Calculations on the reaction Si3H8* + F* → SiH3SiH2SiH2* + HF* on Si-terminated tetragonal MoSi2(112) precovered with 14.5 F per nm² (1.24 nm² cell) with harmonic transition-state theory on RPBE//rev-vdW-DF2 (remark: the surface itself rearranges; an adsorbed state may be short-lived; the layer rearranges into a higher form than its reference, and a lower one may exist; the layer has a lower arrangement that the search missed; the barrier may be far too high, as the path may not begin at the reactant's lowest pose; may include a further rebuilding of the surface) yield a log10 of the reverse reaction rate per site in s⁻¹ at unit coverages and 300 °C of -5.2.